| Formula | System | Functional | Remark | Thermodynamic threshold (T = 0 K) [eV] |
|---|---|---|---|---|
| gas-phase ion-pair formation e⁻ + triaz → (CH3)2CHNNNC(CH3)2⁺ + H⁻ + e⁻ | parent molecule: the neutral radical of the 1,3-diisopropyltriazenido ligand | PBE0-D3(BJ)//ωB97X-D3(BJ) | not checked against measurements | 8.62 |
| O-loss channel forming Pt(OH)₂⁻ in DEA to gaseous PtO(OH)₂ | - | r2SCAN-D4//ωB97X-D3(BJ) | not checked against measurements | 1.16 |
| gas-phase dissociative electron attachment e⁻ + NbO(OMe)2 → NbO(OMe) + OCH3⁻ | - | CCSD(T)//ωB97X-D3(BJ) | not checked against measurements; some of this molecule's thresholds have a large triples correction | 3.49 |
| gas-phase electron-impact dissociative ionization Ga(NH₂)₃ + e⁻ → NH₂⁺ + Ga(NH₂)₂ + 2e⁻ | - | CCSD(T)//ωB97X-D3(BJ) | not checked against measurements | 15.01 |